Calculated properties

BaCaNiF6 (barium calcium nickel fluoride) (space group No. 163)
functional: r2SCAN+U
mean spins with what they induce (Ni): 2 μB